Calculated properties

With DFT (PBEsol), we obtain for Cs2KOI (P4/mmm) a Hill shear modulus of 10.49 GPa, a Hill-averaged Young's modulus of 26.35 GPa, a single-crystal elastic constant C11 of 35.23 GPa, a single-crystal elastic constant C12 of 6.26 GPa and a single-crystal elastic constant C13 of 10.37 GPa. With DFT (PBEsol), we obtain for pyrite-type PtN₂ an atomic volume of 9.2 Å^3/atom. Calculations on AlVO₄ (P2/c, no. 13) with DFT (r2SCAN) yield an average electron effective mass of 2.11 m0. Calculations on L12 Ni₃In (-2.4% uniaxial strain parallel to [001]) with AM05 yield a density of states within about 0.2 eV of the Fermi energy of 1.085 states/eV per atom, an average vF of 2.237 10⁵ m/s, a spin polarisation in the vicinity of the Fermi level of -45.38 % and a maximum local spin moment of 0.258 Bohr magnetons.